First-principles data

At the r2SCAN level, the (111) surface of ZrNb3Fe8 in P-4m2 shows a surface energy of 2.7 J/m2.

At the r2SCAN level, VAsO5 in #5 shows a density of 3.31 g/cm³ and a cohesive energy of 4.63 eV/atom.

According to r2SCAN+rVV10, V2Au3P3 in #12 has a formation energy of -0.4 eV/atom.

According to r2SCAN, W2MoN5 in C2/m has a density of 9.65 g/cm³, a cohesive energy of 6.06 eV/atom and a states at Fermi level of 0.18 per eV per atom.

At the r2SCAN level, Cr2Si in #71 shows a volume of 12 Å³/atom.

At the r2SCAN+U level, Mn2SiO6 in #58 shows a density of 4.93 g/cm³.

At the r2SCAN level, TiGa2Sn2 in #12 shows a formation energy of -0.2 eV/atom.

At the r2SCAN+rVV10 level, MgV2Se3 in #187 shows a density of 5.30 g/cm³, an energy above competing phases of 18 meV/atom and a cohesive energy of 4.48 eV/atom.

At the r2SCAN+rVV10 level, CdI2-type HfTe2 shows a volume of 31 Å³/atom.

At the r2SCAN level, Y2CoTi2N5 in #166 (remark: the magnetic order is undecided) shows a largest atomic moment of 1.82 μB, a magnetisation of 0.19 T, a size of the spin polarisation at Fermi level of 70 % and a lead of parallel spins over the best other order of 1 meV per magnetic atom.

At the r2SCAN+rVV10 level, Mg9Au10Sc9Si8S36 in #1 (spin-paired calculation) shows a formation energy of -1.3 eV/atom.

At the r2SCAN+rVV10 level, MgGe2Se5 in Pnma shows a magnetic moment of 0.0 μB/atom.

According to r2SCAN, GdIrO3 in R-3 has a magnetic moment of 0.0 μB/atom.

According to r2SCAN, Sr2MgWO6 in #87 has a formation energy of -3.0 eV/atom.

At the r2SCAN+rVV10 level, RhMo2Te4 in #2 shows a formation energy of -0.3 eV/atom.

According to r2SCAN, V4MnFe2 in #123 has a bulk modulus of 101 GPa.

According to r2SCAN, NbOF in #2 (spin-paired calculation) has a density of 5.46 g/cm³, a cohesive energy of 6.16 eV/atom and a states at Fermi level of 0.354 per eV per atom.

At the r2SCAN+U level, NiPd2F6 in #14 shows a formation energy of -1.7 eV/atom.

According to r2SCAN+U, Mg5VO6 in #164 has a shear modulus of 130 GPa and a Young's modulus of 311 GPa.

At the r2SCAN+U+rVV10 level, TiAsO3 in #15 shows a volume of 13 Å³/atom.

According to r2SCAN, the (1 0 0) surface plane of LiMnC in #57 has a work function of 1.7 eV.

According to r2SCAN+rVV10, Ti2VSiP5 in Pnma has a formation energy of -0.8 eV/atom.

At the r2SCAN+rVV10 level, BiCu(CO3)2 in #33 shows a volume of 12 Å³/atom.

At the r2SCAN level, ZrTcZn4 in F-43m shows a bulk modulus of 154 GPa.